First-principles data

Crystal, Symmetry, Method, Result
Ba2MgMoO6, Fm-3m, HSE06, polycrystalline shear modulus in the Voigt-Reuss-Hill approximation 80.68 GPa; polycrystalline Young's modulus (Hill) 201.6 GPa; elastic modulus C11 213.9 GPa; elastic modulus C12 94.32 GPa; elastic modulus C44 98.62 GPa; isotropic Poisson ratio (VRH) 0.249
Mg2AgGaSe4, "I-42m, #121", r²SCAN, polycrystalline shear modulus in the Voigt-Reuss-Hill approximation 17.71 GPa; polycrystalline Young's modulus (Hill) 47.80 GPa; elastic modulus C11 69.33 GPa; elastic modulus C12 46.33 GPa; elastic modulus C13 45.71 GPa; elastic modulus C33 62.58 GPa
Ga3AlP2NAs, "Pm, #6", GFN1-xTB (tight binding), "polycrystalline shear modulus in the Voigt-Reuss-Hill approximation 36.38 GPa; polycrystalline Young's modulus (Hill) 93.06 GPa; isotropic Poisson ratio (VRH) 0.279; Vickers hardness (empirical model) 5.494 GPa; speed of sound (longitudinal, polycrystalline) 5.429 km s⁻¹; isotropic aggregate V_S 3.006 km s⁻¹"
Mn2Fe2Pd5PtNi6, "Fmmm, #69", PET-OMat-S (machine-learned potential), "polycrystalline shear modulus in the Voigt-Reuss-Hill approximation 78.28 GPa; polycrystalline Young's modulus (Hill) 202.9 GPa; highest Γ-point phonon frequency of the simulation cell 258.6 cm-1; energy of mixing ΔE_mix (reference states: MnFePt3Ni3 and MnFePd3Ni3, both in space group Pmmm) 3.405 meV atom⁻¹; isotropic Poisson ratio (VRH) 0.296; speed of sound (longitudinal, polycrystalline) 5.120 km s⁻¹"
RbBaHgBi, "F-43m, #216", MACE-MPA-0+D3(BJ) (machine-learned potential), polycrystalline shear modulus in the Voigt-Reuss-Hill approximation 13.45 GPa; polycrystalline Young's modulus (Hill) 34.40 GPa; elastic modulus C11 40.02 GPa; elastic modulus C12 18.91 GPa; elastic modulus C44 15.81 GPa; isotropic Poisson ratio (VRH) 0.279
NbRu5Si4, P4/mmm, PET-OMAD-S (machine-learned potential), polycrystalline shear modulus in the Voigt-Reuss-Hill approximation 93.81 GPa; polycrystalline Young's modulus (Hill) 249.3 GPa; elastic modulus C11 407.2 GPa; elastic modulus C12 134.8 GPa; elastic modulus C13 188.1 GPa; elastic modulus C33 351.5 GPa
HfSn2SiO8, Immm, MACE-MPA-0+D3(BJ) (machine-learned potential), "polycrystalline shear modulus in the Voigt-Reuss-Hill approximation 96.75 GPa; polycrystalline Young's modulus (Hill) 250.3 GPa; isotropic Poisson ratio (VRH) 0.294; speed of sound (longitudinal, polycrystalline) 6.871 km s⁻¹; isotropic aggregate V_S 3.714 km s⁻¹; elastic-constant Debye temperature T_D 550.2 K"
MgCu4P2, "P4_2/mnm, #136", MACE-MPA-0 (machine-learned potential), polycrystalline shear modulus in the Voigt-Reuss-Hill approximation 33.23 GPa; polycrystalline Young's modulus (Hill) 90.07 GPa; elastic modulus C11 150.7 GPa; elastic modulus C12 81.08 GPa; elastic modulus C13 83.32 GPa; elastic modulus C33 138.6 GPa
Al4NAsBiSb, Pm, PET-OMAD-S (machine-learned potential), "polycrystalline shear modulus in the Voigt-Reuss-Hill approximation 24.70 GPa; polycrystalline Young's modulus (Hill) 64.44 GPa; highest Γ-point phonon frequency of the simulation cell 725.4 cm-1; isotropic Poisson ratio (VRH) 0.304; speed of sound (longitudinal, polycrystalline) 4.362 km s⁻¹; isotropic aggregate V_S 2.313 km s⁻¹"
Ba3ZnNi2O6, C2, rigid-ion Morse (force field), "polycrystalline shear modulus in the Voigt-Reuss-Hill approximation 28.22 GPa; polycrystalline Young's modulus (Hill) 75.24 GPa; highest Γ-point phonon frequency of the simulation cell 708.2 cm-1; energy of mixing ΔE_mix (reference states: BaZnO2 and BaNiO2, both in space group P3121) -0.019 meV atom⁻¹; isotropic Poisson ratio (VRH) 0.333; speed of sound (longitudinal, polycrystalline) 4.503 km s⁻¹"
MgPbSnSe3, P3m1, PBEsol, polycrystalline shear modulus in the Voigt-Reuss-Hill approximation 29.18 GPa; polycrystalline Young's modulus (Hill) 74.87 GPa; elastic modulus C11 91.42 GPa; elastic modulus C12 35.89 GPa; elastic modulus C13 44.07 GPa; elastic modulus C33 86.78 GPa
Sc3PtZn3Si2, P-62m, MACE-MPA-0 (machine-learned potential), polycrystalline shear modulus in the Voigt-Reuss-Hill approximation 54.71 GPa; polycrystalline Young's modulus (Hill) 135.8 GPa; elastic modulus C11 143.1 GPa; elastic modulus C12 38.13 GPa; elastic modulus C13 70.01 GPa; elastic modulus C33 154.7 GPa
GaB4As3PSb, "P1, #1", PET-OMAD-S (machine-learned potential), "polycrystalline shear modulus in the Voigt-Reuss-Hill approximation 83.67 GPa; polycrystalline Young's modulus (Hill) 202.2 GPa; highest Γ-point phonon frequency of the simulation cell 699.2 cm-1; energy of mixing ΔE_mix (reference states: GaB4P4Sb and GaB4As4Sb, both in space group I-4) 1.553 meV atom⁻¹; isotropic Poisson ratio (VRH) 0.208; Vickers hardness (empirical model) 12.63 GPa"
MoCu5, "R32, #155", PET-OMat-S (machine-learned potential), polycrystalline shear modulus in the Voigt-Reuss-Hill approximation 40.79 GPa; polycrystalline Young's modulus (Hill) 112.6 GPa; elastic modulus C11 240.4 GPa; elastic modulus C12 138.9 GPa; elastic modulus C13 104.0 GPa; elastic modulus C33 238.5 GPa
Sn4PbGe3Se2Te6, Pm, PET-MAD-S 1.6 (machine-learned potential), "polycrystalline shear modulus in the Voigt-Reuss-Hill approximation 17.83 GPa; polycrystalline Young's modulus (Hill) 44.32 GPa; highest Γ-point phonon frequency of the simulation cell 168.4 cm-1; energy of mixing ΔE_mix (reference states: Sn2Ge2SeTe3 and Sn2Pb2SeTe3, both in space group R3m) 3.435 meV atom⁻¹; isotropic Poisson ratio (VRH) 0.243; speed of sound (longitudinal, polycrystalline) 2.905 km s⁻¹"
Al2B4N5P, R3, PET-MAD-S 1.6+D3(BJ) (machine-learned potential), polycrystalline shear modulus in the Voigt-Reuss-Hill approximation 60.51 GPa; polycrystalline Young's modulus (Hill) 152.5 GPa; elastic modulus C11 542.3 GPa; elastic modulus C12 162.0 GPa; elastic modulus C13 15.46 GPa; elastic modulus C33 45.82 GPa